the bond scission of adsorbed CH2C(O)O that gives CH2CO* and O* on platinum (111) was studied in harmonic transition-state theory on optB88-vdW//rev-vdW-DF2 (remark: the same calculation in rev-vdW-DF2 missed its lab check on barriers), where its log₁₀ of the forward rate constant k_f (s⁻¹) at 200 °C equals 3.5, its log₁₀ of the forward rate constant k_f (s⁻¹) at 300 °C equals 5.3, its log₁₀ of the forward rate constant k_f (s⁻¹) at 400 °C equals 6.5 and its log10 of the site-normalized backward rate constant in s⁻¹ at unit coverages, 300 °C equals 4.8.